{"compound": "OH-terminated α-cristobalite SiO2(101) with 4.9 single Si-OH groups per nm²", "system": "band of the bend of OH bonded to Si (3 modes per cell) at the reacting site after the step O-H* + Mo(NMe2)4 → O-Mo(NMe2)3* + HNMe2, computational cell 1.6 nm² in area", "method": "r2SCAN+rVV10", "remark": "such values missed their lab check in r2SCAN+rVV10; the product may have lower forms", "lowest harmonic normal-mode frequency within the band [cm^-1]": 995, "highest harmonic frequency in the band [cm^-1]": 1040, "vibrational wavenumber (harmonic, probing field normal to the surface) [cm^-1]": 1034, "harmonic frequency for in-plane polarization [cm^-1]": 1021}